DFT results

According to r²SCAN+rVV10//rev-vdW-DF2, the reaction NH3* + Br* → NH2* + HBr* on N/Ti-terminated TiN(100) (remark: the same calculation in rev-vdW-DF2 missed its lab check; freeing the products takes more than this barrier; a lower minimum lies just before the saddle; no saddle was found on the path; a reactant or product has no intact minimum) has a barrier along the proposed path, relative to the separately adsorbed reactants of 2.22 eV.